Within rev-vdW-DF2, an ordered monolayer of the thiol C4H10S (R-SH → RS* + ½ H2, R = butyl) on clean RuAl(110) surface (3.99 molecules per nm², 1 per cell) (remark: this kind of calculation missed its lab check; r2SCAN+rVV10's magnetism here may be an artefact; such tilts were far too large) is found to have an inclination of the molecular tails to the surface normal of 46 deg. a free-standing (110) film of 10 cation layers cut from rock salt (Fm-3m) AlN (2×2 cell, with 2 H2O taken up on each face per 46 Å² cell) was studied in r²SCAN on r²SCAN+rVV10 geometries (remark: not checked against measurements), where its E − E(bulk P63mc wurtzite + free H2O) at 0 K equals 374.2 meV per cation and its E_parent − E_wurtzite, wurtzite being P63mc equals 331.0 meV per cation.